DFT results

silylated SiO$_2$ (α-cristobalite, (101) face) with 2.4 –OSi(CH₃)₃ and 2.4 residual OH per nm², O atom (in C7H6O; bonded to C, and to Si of the surface) of reacted benzaldehyde (turned into C8H9O (with CH3 from the slab, on Si)), coverage = 0.61/nm2 by r²SCAN ΔSCF on r²SCAN+rVV10 geometries (remark: its lab check passed, but had no case like this; one of several forms of this termination; other products may be lower) → O 1s BE (vs. E$_{vac}$ of the adsorbate-free surface, one-point calibration to experiment) 536.55 eV, E$_B$(O 1s) − E$_B$(substrate O 1s) -0.72 eV, O 1s BE shift from the substrate line (initial-state part only) -0.49 eV, O 1s final-state shift vs. the substrate line -0.23 eV